First-principles data

At the DFT-r2SCAN level, Ba6Ir5O16 (Cmce, orthorhombic) shows a calculated whole band gap of the insulating spin of 0.30 eV.
According to DFT-r2SCAN, TlMnNpS4 (P21/m, monoclinic) has a calculated whole band gap of the insulating spin of 2.24 eV.
According to DFT-r2SCAN, Ac6SbO12 (R-3, rhombohedral) has a calculated whole band gap of the insulating spin of 3.80 eV.
At the r²SCAN+rVV10 level, RbLiUSe3 (P21/m, monoclinic) shows a calculated whole band gap of the insulating spin of 2.65 eV.
According to DFT-r2SCAN, TlCu2ZrF8 (C2/m, monoclinic) has a calculated whole band gap of the insulating spin of 3.50 eV.
At the DFT-r2SCAN level, SrCo4Sb12 (Im-3) shows a calculated whole band gap of the insulating spin of 0.75 eV.
At the DFT-r2SCAN level, CsNa4Hg3F12 (Im-3, cubic) shows a calculated whole band gap of the insulating spin of 3.12 eV.
At the r²SCAN+U level, CuMn5(PO4)6 (P1, triclinic) shows a calculated whole band gap of the insulating spin of 2.81 eV.
At the r²SCAN+U level, AgMgNiCl6 (C2/c, monoclinic) shows a calculated whole band gap of the insulating spin of 2.90 eV.
According to DFT-r2SCAN, CsNiNp2S4 (Cmcm, orthorhombic) has a calculated whole band gap of the insulating spin of 1.04 eV.
According to DFT-r2SCAN, Mg3RuO6 (R-3) has a calculated whole band gap of the insulating spin of 1.51 eV.
At the r²SCAN+U+rVV10 level, CsAgMn2I8 (R-3) shows a calculated whole band gap of the insulating spin of 3.31 eV.
At the r²SCAN+U level, Ba3FeSn2O9 (P-3m1, trigonal) shows a calculated whole band gap of the insulating spin of 2.34 eV.
At the r²SCAN+U+rVV10 level, BaAgCu2Cl6 (P-1, triclinic) shows a calculated whole band gap of the insulating spin of 3.55 eV.
At the DFT-r2SCAN level, BaNiCrS3 (Cmcm, orthorhombic) shows a calculated whole band gap of the insulating spin of 0.98 eV.
According to r²SCAN+U, Na3Mn4F12 (Im-3, cubic) has a calculated whole band gap of the insulating spin of 7.77 eV.
At the r²SCAN+rVV10 level, LiPu2Cl8 (C2/m) shows a calculated whole band gap of the insulating spin of 2.88 eV.
At the DFT-r2SCAN level, BaScF6 (R-3m) shows a calculated whole band gap of the insulating spin of 7.95 eV.
At the r²SCAN+U level, BaLaCoO4 (Cm, monoclinic) shows a calculated whole band gap of the insulating spin of 1.86 eV.
According to DFT-r2SCAN, AcMnPtO6 (P312, trigonal) has a calculated whole band gap of the insulating spin of 2.33 eV.
At the r²SCAN+U level, CuRuO3 (Im-3) shows a calculated whole band gap of the insulating spin of 1.00 eV.
According to DFT-r2SCAN, EuGd4N5 (I4/mmm, tetragonal) has a calculated whole band gap of the insulating spin of 1.36 eV.
According to DFT-r2SCAN, Rb2AgPdF6 (Fm-3m, cubic) has a calculated whole band gap of the insulating spin of 1.83 eV.
According to r²SCAN+U, Cu2MnCr3O8 (R-3m, rhombohedral) has a calculated whole band gap of the insulating spin of 2.12 eV.
At the r²SCAN+rVV10 level, K4LiCe3Se8 (R-3m) shows a calculated whole band gap of the insulating spin of 1.54 eV.
At the DFT-r2SCAN level, TlPu2F8 (C2/m, monoclinic) shows a calculated whole band gap of the insulating spin of 4.32 eV.
According to DFT-r2SCAN, TlCu2F4 (C2/c, monoclinic) has a calculated whole band gap of the insulating spin of 2.59 eV.
According to r²SCAN+rVV10, Sr2Eu2Bi2O (I4/mmm, tetragonal) has a calculated whole band gap of the insulating spin of 1.22 eV.
At the r²SCAN+rVV10 level, Ca2Eu2BiAsO (I4mm, tetragonal) shows a calculated whole band gap of the insulating spin of 1.19 eV.
According to DFT-r2SCAN, Ba2TiRuO6 (Fm-3m) has a calculated whole band gap of the insulating spin of 1.89 eV.
At the r²SCAN+rVV10 level, Rb4LiCe3Se8 (R-3m, rhombohedral) shows a calculated whole band gap of the insulating spin of 1.48 eV.
According to r²SCAN+rVV10, Tl3CrSe4 (I-43m) has a calculated whole band gap of the insulating spin of 1.97 eV.